First-principles data

formula  case  functional  remark  result
T-phase (P42/nmc) Hf$_{0.5}$Zr$_{0.5}$O$_{2}$ (100) film with 8 layers of metal ions and vacuum on both sides  indexed with a = 3.6 Å, b = 3.6 Å, c = 5.2 Å, alternating Hf/Zr layers, coverage of 3 HCl per 37 Å² surface cell on each side  r2SCAN+rVV10  not checked against measurements  effective coordination number in cation layer 1 from the surface, averaged over both faces 6.4; effective coordination number in cation layer 2 from the surface, averaged over both faces 7.1; effective coordination number in cation layer 3 from the surface, averaged over both faces 6.8; effective coordination number in cation layer 4 from the surface, averaged over both faces 6.8
unsupported 6-cation-layer HfO$_{2}$ (010) slab cleaved from the antipolar Pbca phase  indexing cell 10.0 Å × 5.2 Å × 5.0 Å, HF uptake of 2 per 50 Å² per side  r2SCAN+rVV10  not checked against measurements  effective coordination number in cation layer 1 from the surface, averaged over both faces 6.2; effective coordination number in cation layer 2 from the surface, averaged over both faces 6.9; effective coordination number in cation layer 3 from the surface, averaged over both faces 6.9